## CaLaSn2SiP3S12 [P1]
at 0 K, r²SCAN results
max. clamped EO coefficient r_ij: 12.99 pm/V
highest clamped EO figure of merit n³r: 215.5 pm/V
maximum ratio of clamped n³r to the dielectric constant in the field direction: 10.27 pm/V